Within HSE06, the (311) surface of La2NiGa6 in Fm-3m (10.6 Å film) is found to have a calculated band gap of 0.0 eV.

Within PBEsol, SrNi4O8 in R-3m, no. 166 is found to have a density of states within about 0.4 eV of the Fermi level of 0.655 states/eV per atom, a spin polarisation near the Fermi level of 45.62 % and a largest spin moment on one atom of 0.917 μB.

The (100) surface of BaMgAuGa2 in Imm2 (8.9 Å film) was studied in PBEsol, where its work function equals 3.5 eV.

Within PBEsol, tin replacing indium (site 6 of 6) in IrIn6Se2S in P1, no. 1 (with 3.33% tin) is found to have a density of states within about 0.4 eV of the Fermi level of 0.230 states/eV per atom.

Within r²SCAN, Sr2InAuN2 in P4mm, no. 99 is found to have a density of 7.353 g/cm³, a mean distance to the nearest neighbour of 2.266 Å, a mean distance from In to its nearest neighbour of 2.081 Å and a mean distance from Au to its nearest neighbour of 2.106 Å.

Within PBEsol, neutral antisite zinc on the lanthanum sublattice (14-fold site) in ordered Mg0.75Zn0.25La in P4/mmm, no. 123 (supercell of 32 atoms) is found to have a density of states within about 0.4 eV of the Fermi level of 1.015 states/eV per atom.

Within LDA, Co2Cu5(100) surface in C2/m, no. 12 (t_film = 8.2 Å) is found to have a magnetic moment of 0.4 μB per atom.

Ir substituting for Nb in C15 NbCo2 in Fd-3m (1 in 8) was studied in PBEsol, where its lattice constant a equals 6.633 Å, its mean distance from the doped site to its 16 nearest neighbours equals 2.752 Å and its change in volume per atom equals -0.825 %.